DFT results

| compound | theory | lowest q = 0 optical phonon frequency ν_opt (minus sign if imaginary) [cm⁻¹] |
|---|---|---|
| ruthenium (Ru) | GFN1-xTB (tight binding) | 158.0 |